First-principles data

| Compound | Case | Method | Remark | Excess stress per face along the cell's 7.14 Å edge (positive if tensile) [N/m] | Excess stress per face perpendicular to the cell's 7.14 Å edge (positive if tensile) [N/m] | Magnitude of the shear excess stress per face along the cell's 7.14 Å edge [N/m] |
|---|---|---|---|---|---|---|
| unsupported (111) nanosheet comprising 5 cationic layers of orthorhombic Pca21-Hf0.5Zr0.5O2 | c as the polar axis, Hf and Zr alternating plane by plane, 1 O removed from each face of the 45 Å² slab cell with 2 Cl added for each one | r²SCAN+rVV10 | not checked against measurements; includes the effect of the field from its faces' net charge; it may have no barrier to the lower form; only metastable | 1.82 | 1.02 | 0.42 |